{"formula": "reactant complex of the gas-phase abstraction Rh(Me-amd)(CO)2 + OH → Rh(CH3NC(CH2)NCH3)(CO)2 + H2O", "case": "doublet; Me-amd: N,N'-dimethylacetamidinate", "xc": "ωB97X-D3(BJ)", "C–H separation for the bond that undergoes scission in the reaction [Å]": 1.10, "Mayer bond order of the reaction's scissile C–H bond": 0.93, "O-H internuclear distance for the bond formed in going from reactants to products [Å]": 2.97, "Mayer bond order for the oxygen–hydrogen bond established in the course of the reaction": 0.00}
{"formula": "gas-phase abstraction Ru(C2H5)Cp(CO)2 + OH → Ru(CH3CH)Cp(CO)2 + H2O", "xc": "ωB97X-D3(BJ)", "length of the first reactant's carbon–hydrogen bond undergoing reaction [Å]": 1.10, "Mayer bond order of the reacting C-H bond in the first reactant": 0.95, "Hirshfeld partial charge on the Ru atom of the first reactant [e]": 0.33, "q(C) at the reaction center of reactant 1 (Hirshfeld) [e]": -0.20}
{"formula": "transition state of the gas-phase abstraction Ir(EtCp)(cod) + H → Ir(cyclo[C(CH2CH2)CHCHCHCH])(cod) + H2", "case": "doublet path; cod: 1,5-cyclooctadiene", "xc": "ωB97X-D3(BJ)", "C-H distance (breaking bond) [Å]": 1.39, "Mayer bond order of the breaking C–H bond": 0.44, "forming H–H bond length [Å]": 0.93, "forming-bond H-H bond order (Mayer)": 0.55}
{"formula": "complex of Al(CH₃)₂Cl with atomic chlorine that precedes the gas-phase abstraction yielding Al(CH₂)(CH₃)Cl and HCl", "case": "doublet", "xc": "ωB97X-D3(BJ)", "C–H separation for the bond that undergoes scission in the reaction [Å]": 1.09, "Mayer bond order of the reaction's scissile C–H bond": 0.94, "Cl-H internuclear distance for the bond formed in going from reactants to products [Å]": 3.26, "Mayer bond order for the chlorine–hydrogen bond established in the course of the reaction": 0.00}
{"formula": "transition state of the gas-phase abstraction MoO2(acac)2 + H → MoO2(CH3C(O)CHC(CH2)O)(acac) + H2", "case": "doublet path; acac: acetylacetonate", "xc": "ωB97X-D3(BJ)", "C-H distance (breaking bond) [Å]": 1.32, "Mayer bond order of the breaking C–H bond": 0.51, "forming H–H bond length [Å]": 0.96, "forming-bond H-H bond order (Mayer)": 0.48}
{"formula": "complex of AlH(CH₃)₂ with atomic hydrogen that precedes the gas-phase abstraction yielding AlH(CH₂)(CH₃) and H₂", "case": "doublet", "xc": "ωB97X-D3(BJ)", "C–H separation for the bond that undergoes scission in the reaction [Å]": 1.10, "Mayer bond order of the reaction's scissile C–H bond": 0.94, "interatomic distance for the H-H bond made in the reaction [Å]": 3.15, "H–H Mayer bond order (bond formed in the reaction)": 0.00}
{"formula": "reactant complex of the gas-phase abstraction Ni(tmeda)Cl2 + OH → Ni(CH3N(CH3)CH2CHN(CH3)CH3)Cl2 + H2O", "case": "doublet; tmeda: tetramethylethylenediamine", "xc": "ωB97X-D3(BJ)", "remark": "spin-contaminated", "C–H separation for the bond that undergoes scission in the reaction [Å]": 1.10, "Mayer bond order of the reaction's scissile C–H bond": 0.91, "O-H internuclear distance for the bond formed in going from reactants to products [Å]": 2.44, "Mayer bond order for the oxygen–hydrogen bond established in the course of the reaction": 0.00}
{"formula": "gaseous CH⁺", "case": "singlet, cation of: methylidyne", "xc": "ωB97X-D3(BJ)", "r(C-H) [Å]": 1.137}
{"formula": "transition state of the gas-phase oxidative addition RhCp + CH4 → RhH(CH3)Cp", "case": "triplet path, step 2 of 2", "xc": "ωB97X-D3(BJ)", "C–H separation for the bond that undergoes scission in the reaction [Å]": 2.01, "Mayer bond order of the reaction's scissile C–H bond": 0.19, "Rh-C internuclear distance for the bond formed in going from reactants to products [Å]": 2.06, "Mayer bond order for the rhodium–carbon bond established in the course of the reaction": 0.92, "Rh-H internuclear distance for the bond formed in going from reactants to products [Å]": 1.55, "Mayer bond order for the rhodium–hydrogen bond established in the course of the reaction": 0.78}
{"formula": "gas-phase abstraction Rh(acac)3 + H → Rh(CH3C(O)CHC(CH2)O)(acac)2 + H2", "case": "acac: acetylacetonate", "xc": "ωB97X-D3(BJ)", "length of the first reactant's carbon–hydrogen bond undergoing reaction [Å]": 1.10, "Mayer bond order of the reacting C-H bond in the first reactant": 0.96, "Hirshfeld partial charge on the Rh atom of the first reactant [e]": 0.56, "q(C) at the reaction center of reactant 1 (Hirshfeld) [e]": -0.11}
{"formula": "the gas-phase abstraction Al(C2H5)3 + OH → Al(CH3CH)(C2H5)2 + H2O", "xc": "ωB97X-D3(BJ)", "length of the first reactant's carbon–hydrogen bond undergoing reaction [Å]": 1.11, "Mayer bond order of the reacting C-H bond in the first reactant": 0.90, "Hirshfeld partial charge on the Al atom of the first reactant [e]": 0.57, "q(C) at the reaction center of reactant 1 (Hirshfeld) [e]": -0.26}
{"formula": "the transition state of the gas-phase abstraction Ru(EtCp)(dmpd) + CH3 → Ru(cyclo[C(CHCH3)CHCHCHCH])(dmpd) + CH4", "case": "doublet path; dmpd: 2,4-dimethylpentadienyl", "xc": "ωB97X-D3(BJ)", "C-H distance (breaking bond) [Å]": 1.29, "Mayer bond order of the breaking C–H bond": 0.53, "incipient C–H bond distance [Å]": 1.40, "C–H Mayer bond order (forming bond)": 0.51}
{"formula": "gaseous CHBr3", "case": "name: tribromomethane", "xc": "ωB97X-D3(BJ)", "r(C-H) [Å]": 1.082, "carbon–bromine distance (centre to ligand) [Å]": 1.915, "angle between two C–Br bonds [degrees]": 111, "angle between the C–Br and C–H bonds [degrees]": 108}
{"formula": "gaseous CH2Cl2", "case": "name: dichloromethane", "xc": "ωB97X-D3(BJ)", "carbon–hydrogen distance (centre to ligand) [Å]": 1.085, "carbon–chlorine distance (centre to ligand) [Å]": 1.764, "angle between two C–Cl bonds [degrees]": 112, "angle between the C–Cl and C–H bonds [degrees]": 108, "angle between two C–H bonds [degrees]": 111}
{"formula": "gas-phase abstraction Rh(C2H4)2(acac) + H → Rh(CH3C(O)CHC(CH2)O)(C2H4)2 + H2", "case": "acac: acetylacetonate", "xc": "ωB97X-D3(BJ)", "length of the first reactant's carbon–hydrogen bond undergoing reaction [Å]": 1.10, "Mayer bond order of the reacting C-H bond in the first reactant": 0.96, "Hirshfeld partial charge on the Rh atom of the first reactant [e]": 0.36, "q(C) at the reaction center of reactant 1 (Hirshfeld) [e]": -0.12}
{"formula": "gas-phase abstraction Ni(acac)2 + OH → Ni(CH3C(O)CHC(CH2)O)(acac) + H2O", "case": "acac: acetylacetonate", "xc": "ωB97X-D3(BJ)", "remark": "a ground state's spin is unsure", "length of the first reactant's carbon–hydrogen bond undergoing reaction [Å]": 1.10, "Mayer bond order of the reacting C-H bond in the first reactant": 0.96, "Hirshfeld partial charge on the Ni atom of the first reactant [e]": 0.42, "q(C) at the reaction center of reactant 1 (Hirshfeld) [e]": -0.12}